Simulation summary

ZnCu₂Sc₃ (space group P-3m1)
functional: r²SCAN
permittivity at 633 nm (ε1): -0.84
permittivity at 633 nm (ε2): 9.3

CrZrSi (space group P4/nmm)
functional: r²SCAN
permittivity at 633 nm (ε1): 2.9
permittivity at 633 nm (ε2): 20

Zn₃Au₄Nb (space group P4/mmm)
functional: r²SCAN
permittivity at 633 nm (ε1): -6.1
permittivity at 633 nm (ε2): 14

Rh₂BiO₅ (space group Pnma)
functional: r²SCAN
permittivity at 633 nm (ε1): 7.3
permittivity at 633 nm (ε2): 3.2

Mn₂UGe₂ (space group I4/mmm)
functional: r²SCAN
permittivity at 633 nm (ε1): 7.0
permittivity at 633 nm (ε2): 19

Ir₃YSi₇ (space group R-3c)
functional: r²SCAN
permittivity at 633 nm (ε1): 18
permittivity at 633 nm (ε2): 17

Pd₇ZrGe₂ (space group I4/mmm)
functional: r²SCAN
permittivity at 633 nm (ε1): 11
permittivity at 633 nm (ε2): 35

Al₂ZnPt₄Y (space group R-3m)
functional: r²SCAN
permittivity at 633 nm (ε1): -12
permittivity at 633 nm (ε2): 22

In₂Cd₂HgBr₆ (space group P2/m)
functional: r2SCAN+rVV10
permittivity at 633 nm (ε1): 3.8
permittivity at 633 nm (ε2): 0.62

MgTi3S6 (space group P-3m1)
functional: r2SCAN+rVV10
permittivity at 633 nm (ε1): 9.8
permittivity at 633 nm (ε2): 5.2

CuZrGeSb (space group P4/nmm)
functional: r²SCAN
permittivity at 633 nm (ε1): 8.5
permittivity at 633 nm (ε2): 19

AlZn₅La₆ (space group Cmmm)
functional: r²SCAN
permittivity at 633 nm (ε1): -4.2
permittivity at 633 nm (ε2): 21

PdRuNb₂ (space group P4/mmm)
functional: r²SCAN
permittivity at 633 nm (ε1): -3.2
permittivity at 633 nm (ε2): 35

Bi₂Pd₃Se₂ (space group I2₁3)
functional: r²SCAN
permittivity at 633 nm (ε1): 0.32
permittivity at 633 nm (ε2): 18

Pd₃Zr₂ (space group Cmcm)
functional: r²SCAN
permittivity at 633 nm (ε1): 2.5
permittivity at 633 nm (ε2): 10

Zn₃Au₂Ba (space group P6/mmm)
functional: r²SCAN
permittivity at 633 nm (ε1): -15
permittivity at 633 nm (ε2): 12

GaLa₂Te (space group P4/mmm)
functional: r2SCAN+rVV10
permittivity at 633 nm (ε1): 0.82
permittivity at 633 nm (ε2): 9.9

Ga₃Rh₄Ni (space group R-3m)
functional: r²SCAN
permittivity at 633 nm (ε1): 2.8
permittivity at 633 nm (ε2): 23

IrScSi₃ (space group I4mm)
functional: r²SCAN
permittivity at 633 nm (ε1): 1.9
permittivity at 633 nm (ε2): 31

PtPdY₂ (space group P4/mmm)
functional: r²SCAN
permittivity at 633 nm (ε1): -4.4
permittivity at 633 nm (ε2): 8.5

Rh₂NiTe₄ (space group Fd-3m)
functional: r²SCAN
permittivity at 633 nm (ε1): 1.9
permittivity at 633 nm (ε2): 22

Ba2NiPdIn4 (space group Amm2)
functional: r²SCAN
permittivity at 633 nm (ε1): -1.8
permittivity at 633 nm (ε2): 12

ZnAuBa₂ (space group Amm2)
functional: r²SCAN
permittivity at 633 nm (ε1): -9.0
permittivity at 633 nm (ε2): 8.0

Ba2Zn2Si3 (space group Cmcm)
functional: r²SCAN
permittivity at 633 nm (ε1): 16
permittivity at 633 nm (ε2): 19

La₈SiAs₃Te₄ (space group R-3m)
functional: r2SCAN+rVV10
permittivity at 633 nm (ε1): 6.4
permittivity at 633 nm (ε2): 3.7

rock-salt tin antimonide
functional: r2SCAN+rVV10
permittivity at 633 nm (ε1): -34
permittivity at 633 nm (ε2): 26

Bi₂Pd₂La (space group P4/nmm)
functional: r2SCAN+rVV10
permittivity at 633 nm (ε1): 1.7
permittivity at 633 nm (ε2): 17

Sn₄Pt₂Sr₃ (space group C2/m)
functional: r²SCAN
permittivity at 633 nm (ε1): 2.4
permittivity at 633 nm (ε2): 26

Sc2AgAu (space group P4/mmm)
functional: r²SCAN
permittivity at 633 nm (ε1): -2.9
permittivity at 633 nm (ε2): 6.1

SnNaS₂ (space group R-3m)
functional: r²SCAN
permittivity at 633 nm (ε1): 6.8
permittivity at 633 nm (ε2): 0.15

MgAg5Zn6 (space group Immm)
functional: r²SCAN
permittivity at 633 nm (ε1): -17
permittivity at 633 nm (ε2): 17

Zn₄PdIr₂ (space group I4/mmm)
functional: r²SCAN
permittivity at 633 nm (ε1): -2.7
permittivity at 633 nm (ε2): 16